DFT results

formula; space group; case; theory; mean distance to the nearest neighbour [Å]; distance between the film's outermost nuclei [Å]; shortest distance between two atoms [Å]
rhombohedral B1 Ga1 Sb2(11-20); R3m, No. 160; 6.1 Å film; DFT-PBE; 2.260; 4.755; 1.729